Computed values

| Compound | Space group | System | Theory | Net spin on the atom (in its Voronoi cell) [electrons] |
|---|---|---|---|---|
| monoclinic HfO2 | - | tantalum in an interstitial position (Ta_i), charge +2, spin 1/2, about C1 symmetry, nucleus: Ta with 7 O at 2.07 to 2.39 Å and 2 Hf at 2.54 to 2.76 Å, part of the defect and with the most spin | PBEsol on HSE06 geometries | 0.447 |
| zinc-blende InP | F-43m | O on P's site, charge 0, spin 1/2, about Td symmetry, nucleus: In with 1 O at 2.31 Å and 3 P at 2.58 to 2.59 Å, 2.31 Å from the atom with the most spin, mean of 4 alike | PBEsol on HSE06 geometries | 0.075 |